Crystal, Space group, Theory, Computed band gap [eV]
VNiPd4, C2/m, r2SCAN meta-GGA, 0.00